Simulation summary

| crystal | functional | remark | result |
|---|---|---|---|
| the gas-phase reaction CHCCHCHCHO → CHCCHCHCO + H | rev-vdW-DF2//PBE0-D3(BJ) | - | reaction enthalpy at 298 K 332.7 kJ mol⁻¹ |
| gas-phase reaction TeH(SiH3) → Te + SiH4 | CCSD(T)//PBE0-D3(BJ) | not checked against measurements; spin-orbit coupling is treated only roughly | reaction enthalpy at 298 K 150.5 kJ mol⁻¹ |
| the gas-phase oxidative addition Pt(CH3)2 + CH3CH2I → Pt(C2H5)(CH3)2I | CCSD(T)//ωB97X-D3(BJ) | the same calculation in ωB97M-V missed its lab check on transition metals' reaction enthalpies | enthalpy of reaction at 298 K -145.3 kJ mol⁻¹ |
| gas-phase reaction Cu(OEt) → Cu(OH) + C2H4 | PBE0-D3(BJ) | not checked against measurements | reaction enthalpy at 298 K 65.3 kJ mol⁻¹; ΔS(298 K, 1 bar) for the reaction 144 J/(mol K) |
| the gas-phase reaction IrCp(CO)2 → IrCp(CO) + CO | CCSD(T)//PBE0-D3(BJ) | not checked against measurements; a ground state's spin is unsure | reaction enthalpy at 298 K 283.9 kJ mol⁻¹ |
| gas-phase reaction TiCl4 + H2S → TiCl3(SH) + HCl | PBE0-D3(BJ) | not checked against measurements | reaction enthalpy at 298 K 51.0 kJ mol⁻¹; ΔS(298 K, 1 bar) for the reaction 17 J/(mol K) |
| gas-phase reaction Bi(tBu)3 → BiH(tBu)2 + Me2C=CH2 | ωB97M(2)//PBE0-D3(BJ) | not checked against measurements | reaction enthalpy at 298 K 77.3 kJ mol⁻¹ |
| gas-phase reaction AlH2(CH2CHCH2) → AlH + CH3CHCH2 | CCSD(T)//PBE0-D3(BJ) | the same calculation in ωB97M-V missed its lab check | reaction enthalpy at 298 K 122.6 kJ mol⁻¹ |